DFT results

Compound; Symmetry; System; Theory; Remark; Result
C54 titanium disilicide; Fddd; -; v2-sregTM; -; DOS near EF (about ±0.4 eV) 0.356 states/eV per atom
cubic Co3Fe; Pm-3m; -; PBEsol; -; volume per atom 10.6 A^3/atom
chalcopyrite silver aluminum sulfide; -; silver-site sodium (Na_Ag), 1/10 substitution; r²SCAN+D3(BJ); doubtful: it includes the strain energy of another functional's geometry; energy of substitution -1.96 eV
orthorhombic SSe3Zn4; Amm2; zinc-site cadmium (Cd_Zn) (next to 4 Se), 1/16 substitution; LDA; -; "calculated largest gap near EF 1.047 eV; calculated electronic gap between occupied and empty levels 1.047 eV"
monoclinic tricopper silicide; C2/m; silicon-site bismuth (Bi_Si), 1/8 substitution; PBEsol; -; DOS near EF (about ±0.4 eV) 0.306 states/eV per atom
B1 tantalum carbide; -; tantalum-site indium (In_Ta), 1/27 substitution; MS-PBEl; doubtful: it includes the strain energy of another functional's geometry; energy of substitution 4.91 eV
hexagonal Al3RhSc3Sn2; P-62m; (10-10) facet, 6.0 Å thick film; PBEsol; -; surface formation energy 1.24 J/m2
rhombohedral CHf2Mg; R3m; carbon-site silicon (Si_C), 1/7 substitution; r²SCAN+SOC; -; DOS near EF (about ±0.4 eV) 0.575 states/eV per atom